* CaMg₂NpO₆ (space group R3): DFT (r2SCAN) net magnetic moment μ 0.1 μB/atom
* CoThF6 (space group R-3): r2SCAN+U net magnetic moment μ 0.4 μB/atom
* CuGeNiS₄ (space group Imma): DFT (r2SCAN) net magnetic moment μ 0.1 μB/atom
* Ga₂IrTi₅ (space group I4/mmm): DFT (r2SCAN) net magnetic moment μ 0.0 μB/atom
* K₄Pu₃Se₈Ti (space group R3̄m): r2SCAN+rVV10 net magnetic moment μ 1.0 μB/atom
* Cu2InF6 (space group Pnnm): DFT (r2SCAN) net magnetic moment μ 0.1 μB/atom
* Ir₈Sr₃Y (space group R3m): DFT (r2SCAN) net magnetic moment μ 0.1 μB/atom
* BaCu₃O₁₂Ti₄ (space group Im3̄): DFT (r2SCAN) net magnetic moment μ 0.0 μB/atom
* CaLaFe2Ge4 (space group P1): DFT (r2SCAN) net magnetic moment μ 0.0 μB/atom
* Mn₃Na₄Se₈Ti (space group R3̄m): DFT (r2SCAN) net magnetic moment μ 0.8 μB/atom
* CaLa₃ (space group P4/mmm): DFT (r2SCAN) net magnetic moment μ 0.0 μB/atom
* O₈SnTaTi₂ (space group Cmmm): r2SCAN+U net magnetic moment μ 0.0 μB/atom